| Crystal | Space group | Case | Method | Result |
|---|---|---|---|---|
| Ag5Al4 intermetallic | #71 | (010) in-plane biaxial strain of -1.2% | r2SCAN meta-GGA | N(E) within ~0.2 eV of EF 0.321 states/eV per atom; E_strain 0.410 meV/atom; avg. in-plane stress (+ = tension) -0.395 GPa |
| niobium selenide (Nb2Se3) | #11 | (100) in-plane biaxial strain of +3.6% | r2SCAN+SOC | N(E) within ~0.2 eV of EF 0.505 states/eV per atom |